Calculated properties

At the r²SCAN level, a neutral Pb vacancy (site 1 of 2) in Mg2Pb2SnS5 (space group R3m) (30-atom cell) shows a theoretical largest energy gap near the Fermi level of 1.357 eV and a theoretical energy gap between occupied and unoccupied states of 1.357 eV.
At the LDA level, Ag5ZnP (space group #123) shows a theoretical energy gap of 0.0 eV.
At the mBJ level, MgBe3Ge4P8 (space group #5) shows an orientationally averaged effective hole mass (harmonic average) of 0.390 m₀ and a median optical transition energy of 5.232 eV.
According to LDA, a (100)-oriented LaRhPdP2 surface (space group #129) (8.4 Å thick film) (remark: doubtful: it includes the strain energy of another functional's geometry) has a surface energy per unit area of 1.6 J m⁻².
At the GGA-PBEsol level, Ru3Ta3Ni2 (space group #99) shows an average DOS within approximately ±0.4 eV of the Fermi level of 1.050 states/eV per atom.
According to rVV10, a neutral Te vacancy (VTe) (site 3 of 7) in Nb3WSeTe7 (space group #8) (36-site supercell, all Δμ = 0 relative to the elemental phases) has an E_form of 2.3 eV.
At the GGA-PBEsol level, Ag5SnP2Se8 (space group #1) (middle pair) shows a shortest Sn–Sn distance of 4.029 Å.
At the vdW-DF2 level, a (11-20)-oriented BaCa2Br6 surface (space group #162) (7.4 Å thick film) shows an ionisation energy of 7.1 eV.
At the GGA-PBEsol level, V2IrTe6 (space group #12) shows a B_0 of 73 GPa.
According to r²SCAN, substitutional P on the O site (PO) (5-fold site) in Ba2LaNbO6 (space group #12) (1-in-24 replacement) has an energy of substitution of 6.7 eV.
According to r2SCAN+D3(BJ), substitutional Bi on the In site (BiIn) (site 1 of 2) in In3Te4 (space group #166) (1-in-12 replacement) has an a-axis lattice constant of 4.295 Å, a c of 41.12 Å, a ⟨d⟩ from the doped site to its 6 NNs of 3.106 Å and an atomic volume change ΔΩ/Ω_0 of 1.159 %.
According to r²SCAN, YSc2In3N6 (space group P4/mmm) has a theoretical largest energy gap near the Fermi level of 0.723 eV and a theoretical energy gap between occupied and unoccupied states of 0.723 eV.